Computed values

Q: What does r2SCAN molecular dynamics give for a lattice Ga atom given an initial recoil energy in GaInAs2 (CuAu-type ordered zincblende, As_4 first-neighbour shell, 144 atoms, T = 0 K, direction [-0.41 -1 -0.02] at 41° to the closest bond, passing 1.3 Å from the As atom 4.7 Å ahead, one MD run with a 24.8 eV recoil)?
A: The distance of the struck atom from its site (at 652.86 fs) is 5.12 Å, the distance of the struck atom from its site (at 975.36 fs) is 4.76 Å and the distance of the struck atom from its site (at 1462.86 fs) is 5.86 Å.

Task: estimate the r2SCAN molecular dynamics result for a lattice B atom given an initial recoil energy in BN (hexagonal BN structure, bonded to 3 N, 192-atom cell at 0 K, at r2SCAN+rVV10's lattice, kicked about 3° off [-1010], 3° from pointing at a bonded neighbour, on a line that passes 0.1 Å from the N atom 1.4 Å ahead, one trajectory after a recoil of 39.1 eV).
Answer: distance of the struck atom from its site (at 2.13 fs) 0.53 Å, distance of the struck atom from its site (at 3.02 fs) 0.68 Å, distance of the struck atom from its site (at 4.66 fs) 0.72 Å, distance of the struck atom from its site (at 6.96 fs) 0.60 Å, distance of the struck atom from its site (at 10 fs) 0.40 Å and distance of the struck atom from its site (at 16.06 fs) 0.31 Å